DFT results

According to r²SCAN, the scandium telluride Sc2Te (Pnma) has a volume per atom of 24 Å3/atom.
According to r²SCAN, the (10-1) surface of Hf5NbC6 (C2/m) has a work function φ of 3.8 eV.
According to r²SCAN, the (001) facet of hafnium zirconium nitride HfZr4N (C2/c) has a work function φ of 3.2 eV.
According to r²SCAN, the zinc indium tin nitride ZnIn2SnN4 (I-42m) has a net spin moment of 0.0 Bohr magnetons per atom.
At the HSE level, the magnesium zinc telluride MgZn2Te3 (Imm2) shows a theoretical E_gap of 2.6 eV.
At the HSE level, the zinc beryllium oxide Zn2BeO3 (Imm2) shows a volume per atom of 10 Å3/atom.
At the r²SCAN level, the Pd-Ga-Sn compound Pd4GaSn (Pmn21) shows a shear modulus μ of 46 GPa and a tensile modulus of 124 GPa.
According to r²SCAN, Li2CdO2 (P-3m1) has a net spin moment of 0.0 Bohr magnetons per atom.
According to r2SCAN+U, the (0001) surface of NiGeO3 (R-3) has a surface formation energy of 1.1 J/m^2.
At the r²SCAN level, the (010) facet of Ba-Pd compound Ba2Pd3 (Cmce) shows a work function φ of 2.3 eV.
At the r2SCANh, of the electrons alone, at long wavelengths level, La4Sb2O9 (P1) shows an optical anisotropy Δn of 0.068 and a refractive index of 1.904.
According to r²SCAN, the terbium scandium germanide TbScGe (I4/mmm) has a shear modulus μ of 53 GPa and a tensile modulus of 129 GPa.
According to r²SCAN, ordered HgSe0.75S0.25 (Pmn21) has an enthalpy of formation of -0.2 eV/atom.
At the r2SCAN+rVV10 level, the (01-12) surface of LiSn2Te3 (P-3m1) shows a work function φ of 4.7 eV.
At the r²SCAN level, the (40-3) facet of lanthanum niobium oxide LaNb2O6 (C2/m) shows a surface formation energy of 0.8 J/m^2.
According to r2SCAN's bands fitted to HSE06's (with spin-orbit coupling), ordered Mg0.5Zn0.5O (P3m1) has a band-gap energy of the bands employed, from HSE06 with spin-orbit coupling (SOC) of 3.51 eV.